Simulation summary

ordered Al0.5Ga0.5P0.5As0.5 (No. 25) was studied in MACE-MPA-0 (machine-learned potential), where its lowest optical phonon at the zone centre (negative if imaginary) equals 101.0 cm⁻¹.

TiGe2TaO6 (No. 225) (P = 4 GPa) was studied in PBEsol, where its volume equals 11.8 Å³/atom.

Within r2SCAN, NbBi2O6 (No. 61) (P = 10 GPa) is found to have a theoretical band gap of 0.00 eV.

SrCd2As2 (No. 164) (under biaxial strain of +2.4% in the (0001) plane) was studied in GW (G₀W₀@PBE) (remark: doubtful: the step to a band edge, which was taken from another method's bands, may not hold here), where its theoretical band gap equals 0.49 eV.